compound  symmetry  theory  max. atomic moment [μ_B]  magnetic polarization J [T]  Fermi-level spin polarization magnitude [%]  magnetic energy difference ΔE = E_other − EFM (lowest-energy other order) [meV per magnetic atom]
tetragonal Sc2TiPt5  P4/mmm  DFT-PBE  0.61  0.00  0.0  -20